* Ti4Mo4C5 in Cm, Hf dopant on a Ti site (Hf_{Ti}) (site 2 of 3), 1 in every 8 substituted: PBE ΔE_sub 0.14 eV
* Mg3Pt2Al in Fd-3m, Cu substituting for Pt, 1 in 8: PBE (remark: doubtful: it includes the strain energy of another functional's geometry) ΔE_sub 1.80 eV
* β-titanium trichloride, Ru dopant on a Ti site (Ru_{Ti}), 1 in every 6 substituted: PET-OMat-S (machine-learned potential) (remark: doubtful: it includes the strain energy of another functional's geometry) ΔE_sub 3.88 eV
* PtPdSi2 in Pmn21, Ni substituting for Pd, 1 in 8: PBE ΔE_sub 0.17 eV
* rock-salt silver bromide, S dopant on a Br site (S_{Br}), 1 in every 16 substituted: PBEsol ΔE_sub 0.97 eV
* NaScO2 in R-3m, Sr substituting for Na, under +4.5% of biaxial strain in the (0001) plane, 1 in 7: MACE-MPA-0 (machine-learned potential) ΔE_sub -0.82 eV
* molybdenum (Mo), Re on a lattice site (Re_{Mo}), 1 in every 32 substituted: r2SCAN ΔE_sub 0.02 eV
* rhombohedral indium(III) oxide, Sn dopant on an In site (Sn_{In}), 1 in every 12 substituted: PET-OMat-S (machine-learned potential) ΔE_sub 0.31 eV